intermetallic BaPtAl9 (P63/mmc)
functional: r²SCAN
mean atoms-in-molecules (AIM) basin volume for Ba: 26.1 Å3
mean atoms-in-molecules (AIM) basin volume for Pt: 38.5 Å3
mean atoms-in-molecules (AIM) basin volume for Al: 16.3 Å3

intermetallic W3Ir5 (Cmmm)
functional: r²SCAN
mean atoms-in-molecules (AIM) basin volume for W: 12.7 Å3
mean atoms-in-molecules (AIM) basin volume for Ir: 15.9 Å3

Y8IrCu2 (C2/m)
functional: r²SCAN
mean atoms-in-molecules (AIM) basin volume for Y: 21.1 Å3
mean atoms-in-molecules (AIM) basin volume for Ir: 45.0 Å3
mean atoms-in-molecules (AIM) basin volume for Cu: 35.4 Å3

intermetallic Y2MnGa8 (P4/mmm)
functional: r²SCAN
mean atoms-in-molecules (AIM) basin volume for Y: 15.2 Å3
mean atoms-in-molecules (AIM) basin volume for Mn: 13.1 Å3
mean atoms-in-molecules (AIM) basin volume for Ga: 20.0 Å3

NbCoZn (P-62m)
functional: r²SCAN
mean atoms-in-molecules (AIM) basin volume for Nb: 14.3 Å3
mean atoms-in-molecules (AIM) basin volume for Co: 14.2 Å3
mean atoms-in-molecules (AIM) basin volume for Zn: 13.2 Å3

C2Hf4SnTe (P-6m2)
functional: r²SCAN
mean atoms-in-molecules (AIM) basin volume for Hf: 13.6 Å3
mean atoms-in-molecules (AIM) basin volume for Sn: 28.8 Å3
mean atoms-in-molecules (AIM) basin volume for C: 14.9 Å3
mean atoms-in-molecules (AIM) basin volume for Te: 27.0 Å3

rubidium americium selenide (RbAmSe4) (P4/nbm)
functional: r2SCAN+rVV10
mean atoms-in-molecules (AIM) basin volume for Rb: 28.7 Å3
mean atoms-in-molecules (AIM) basin volume for Am: 20.7 Å3
mean atoms-in-molecules (AIM) basin volume for Se: 30.3 Å3

cesium potassium uranium telluride (Cs2KUTe4) (P2/m)
functional: r2SCAN+rVV10
mean atoms-in-molecules (AIM) basin volume for Cs: 42.3 Å3
mean atoms-in-molecules (AIM) basin volume for K: 21.8 Å3
mean atoms-in-molecules (AIM) basin volume for U: 22.8 Å3
mean atoms-in-molecules (AIM) basin volume for Te: 53.0 Å3

intermetallic W3RuIr2 (P4/mmm)
functional: r²SCAN
mean atoms-in-molecules (AIM) basin volume for W: 13.5 Å3
mean atoms-in-molecules (AIM) basin volume for Ru: 15.2 Å3
mean atoms-in-molecules (AIM) basin volume for Ir: 16.8 Å3

intermetallic GdAg2 (I4/mmm)
functional: r²SCAN
mean atoms-in-molecules (AIM) basin volume for Gd: 18.1 Å3
mean atoms-in-molecules (AIM) basin volume for Ag: 23.6 Å3

Ag2Al3HfNiZr2 (Amm2)
functional: r²SCAN
mean atoms-in-molecules (AIM) basin volume for Hf: 15.5 Å3
mean atoms-in-molecules (AIM) basin volume for Zr: 15.4 Å3
mean atoms-in-molecules (AIM) basin volume for Ni: 24.1 Å3
mean atoms-in-molecules (AIM) basin volume for Ag: 26.5 Å3
mean atoms-in-molecules (AIM) basin volume for Al: 11.7 Å3

SrNiCuGe2 (I-4m2)
functional: r²SCAN
mean atoms-in-molecules (AIM) basin volume for Sr: 17.7 Å3
mean atoms-in-molecules (AIM) basin volume for Ni: 15.4 Å3
mean atoms-in-molecules (AIM) basin volume for Cu: 15.0 Å3
mean atoms-in-molecules (AIM) basin volume for Ge: 21.0 Å3